Calculated properties

Formula & Space group & System & Functional & Computed band gap [eV] \\
\hline
GeSi$_2$ & P$\bar{3}$m1, trigonal & -3% equibiaxial strain in (0001) & HSE06 & 0.81 \\
Cu$_2$NiIr & P4mm, tetragonal & - & r2SCAN & 0.00 \\